{"compound": "GeC", "system": "2D sheet, bilayer, one layer rotated by 180°, C directly above Ge", "method": "rev-vdW-DF2", "ionization potential [eV]": 5.07}
{"compound": "Nb2S2TeSe", "space_group": "R3m, #160", "system": "1/1 SL", "method": "PBE+D3(BJ)", "energy of formation [eV per atom]": -0.90}
{"compound": "YAlN2", "space_group": "P3m1, #156", "method": "HSE06@PBE", "theoretical band gap [eV]": 2.90}
{"compound": "GaS", "system": "2D sheet", "method": "HSE06+D3(BJ)", "theoretical band gap [eV]": 3.36}
{"compound": "MgHgTe2", "space_group": "P3m1, #156", "method": "GGA-PBEsol", "energy of formation [eV per atom]": -0.46}
{"compound": "Sb3AlP4", "space_group": "Pmm2, #25", "method": "MACE-MPA-0 (machine-learned potential)", "volume [Å³ per atom]": 22.8}
{"compound": "FePdNiPt", "space_group": "P4/mmm, #123", "system": "1/1 SL", "method": "DFT-LDA", "remark": "doubtful: it includes the strain energy of another functional's geometry", "energy of formation [eV per atom]": -0.03}
{"compound": "WSeTe", "system": "2D sheet", "method": "rVV10", "remark": "doubtful", "electron affinity [eV]": 4.01}
{"compound": "TaNbPSbS2", "space_group": "Cm, #8", "system": "1/1 SL", "method": "GGA-PBE", "mean distance from Ta to its 5 nearest neighbours [Å]": 2.532, "mean distance from Nb to its 5 nearest neighbours [Å]": 2.519}
{"compound": "MoWB4", "space_group": "P-6m2", "system": "2 + 2 superlattice", "method": "PW91", "remark": "doubtful: it includes the strain energy of another functional's geometry", "energy of formation [eV per atom]": -0.37}
{"compound": "GeSb2Se4", "system": "2D sheet, bilayer, parallel stacking, Se above subsurface Se", "method": "MS2", "density of states within about 0.2 eV of the Fermi level [states/eV per atom]": 0.111}
{"compound": "VSSe", "system": "2D sheet, bilayer, 0° twist, Se atop Se", "method": "DFT-LDA", "remark": "doubtful", "work function [eV]": 5.64}